Computed values

- unsupported ($\bar{1}$11) nanosheet comprising 6 cationic layers of m-ZrO$_2$ (P21/c), bare, doped with 1 Al for Zr and 1 interstitial H per 44 Å² cell, dopants in the outermost cation layer: r2SCAN+rVV10 (remark: this method missed its lab check) segregation energy E$_{seg}$ relative to the slab centre (negative = favourable) -1.223 eV per Al
- unsupported ($\bar{1}$11) nanosheet comprising 6 cationic layers of m-HfO$_2$ (P21/c), bare, doped with 1 Al for Hf and 1 F for O per 44 Å² cell, dopants in the outermost cation layer: PBEsol on r2SCAN+rVV10 geometries (remark: the same calculation in r2SCAN+rVV10 missed its lab check) segregation energy E$_{seg}$ relative to the slab centre (negative = favourable) -1.008 eV per Al